Task: estimate the rev-vdW-DF2 result for the reaction Rh(cod)Cp(g) + 13 (CH3)2NNH2(g) → Rh(s) + 13 CH3NCH2(g) + 13 HCN(g) + 43/2 H2(g) (cod: 1,5-cyclooctadiene) (remark: this method missed its lab check, putting depositions too far uphill).
Answer: electronic energy change of the reaction, ΔE 24.10 eV, reaction free energy ΔG(T = 200 °C, p_i = 1 bar for each gas) -5.73 eV, reaction free energy ΔG(T = 300 °C, p_i = 1 bar for each gas) -10.64 eV and reaction free energy ΔG(T = 400 °C, p_i = 1 bar for each gas) -15.61 eV